Simulation summary

| Crystal | Functional | Gibbs free energy of grain boundary segregation [eV] | Minimum segregation energy [eV] | ΔV per solute atom [Å³] |
|---|---|---|---|---|
| B in hcp Co at 500 K | r²SCAN | -0.927 | -1.279 | 10.490 |